[optPBE-vdW] La₂Zn₇Ga (P-4m2): density of electronic states g(E) within roughly 0.4 eV on either side of the Fermi level = 0.602 states/eV per atom
[LDA] Nb2W2S5Te3 (Cm), P substituting for S (site 2 of 5), 1 in 10 (remark: doubtful: the cells may differ in a second way, such as a distortion that only some of them made, so their differences needn't come from the stated change): density of electronic states g(E) within roughly 0.4 eV on either side of the Fermi level = 0.487 states/eV per atom